DFT results

trigonal CdSiCS in P3m1, -1.5% uniaxial strain along [0001] | GGA-PBE | cell volume per atom: 15.8 Å³/atom
hexagonal SnCdSe2 in P-6m2, at 6 GPa | DFT-LDA | cell volume per atom: 26.0 Å³/atom